The Sb_Si-Clᵢ associate in Si (charge 0, C1 symmetry, local vibrational mode: the only one) was studied in DFT (r2SCAN) (remark: may depend on the cell's size and k-points), where its isotope shift of the harmonic wavenumber (³⁷Cl in place of ³⁵Cl at the defect's Cl) equals -1.8 cm-1.
Within DFT (r2SCAN), the C_Si-Ge_Si associate in beta-Si₃N₄ (charge -2, C1 symmetry, local vibrational mode: the highest of 2 found about its light atoms, in a phonon gap) (remark: its lab check passed, but had no case like this; further local modes may be missing; may lie within the host's longitudinal optical band) is found to have a harmonic isotopic shift Δν relative to ¹²C on ¹³C labeling of the defect's C atom of -10.6 cm-1.
Within DFT (r2SCAN), the Si_Ga-Hᵢ associate in GaN (charge 0, Cs symmetry, local vibrational mode: the 8th highest of 11, mostly of atoms other than the defect's H and Si, in a phonon gap) (remark: its lab check passed, but had no case like this) is found to have an isotopic shift Δν in the harmonic approximation (³⁰Si relative to ²⁸Si at the Si atom of the defect) of -1.2 cm-1 and a harmonic ¹⁴N → ¹⁵N isotope shift for an N atom 1.82 Å from the defect Si atom of -8.2 cm-1.
The C_Al-V_O associate in α-Al₂O₃ (space group #167) (charge +3, C1 symmetry, local vibrational mode: the 2nd highest of 3) was studied in DFT (r2SCAN) (remark: its lab check passed, but had no case like this), where its harmonic isotopic shift Δν relative to ¹²C on ¹³C labeling of the defect's C atom equals -41.5 cm-1.